DFT results

crystal, system, functional, remark, result
amorphous In-Ga-Zn oxide (In:Ga:Zn = 2:1:2), "In atom (bonded to 6 O at 2.12 to 2.33 Å), defect-free, quenched sample 5", r²SCAN with semicore states, "such values missed their lab check, which had only other elements; a learned potential made the glass", C_Q(¹¹⁵In) -220 MHz
gas-phase ligand exchange WH2Cp2 + SiH2I2 → WHCp2I + SiH3I, -, transition-state theory with Eckart tunneling on ωB97M-V//ωB97X-D3(BJ), "not checked against measurements; part of the path wasn't followed, so the barrier may be higher", log10 of the per-collision reaction probability at 100 °C in the high-pressure limit -20.0; log10 of the per-collision reaction probability at 200 °C in the high-pressure limit -17.0; log10 of the per-collision reaction probability at 300 °C in the high-pressure limit -15.0; log10 of the per-collision reaction probability at 400 °C in the high-pressure limit -13.6
single O atom inserted into amorphous W2N, "mean over cells, no tunneling", PBEsol + harmonic transition-state theory on rescaled r²SCAN geometries and vibrations, "not checked against measurements; a site's energy may be too low, if the glass itself settled; a cell of the glass isn't fully settled; the settled glass's own saddles weren't calculated, which makes the barrier unsure; a most stable site has a host atom moved to another place, and a lower one may have been missed; the glass itself settled at a site, which makes this unsure; one hop may have a higher saddle; for H in metallic glasses such barriers are mostly above the measured ones; a learned potential made the glass; may be off by several orders of magnitude", log₁₀ D (D in m²/s) at 25 °C -57.6; log₁₀ D (D in m²/s) at 100 °C -47.3; log₁₀ D (D in m²/s) at 400 °C -29.2
zinc-blende AlAs, "defect pair of aluminum-site beryllium and arsenic-site tellurium, charge 0, C3v symmetry", r²SCAN, -, mean Be–As distance over 3 neighbors of the defect Be atom in a 64-site cell with one k-point 2.275 Å; net integrated spin magnetization 0 Bohr magnetons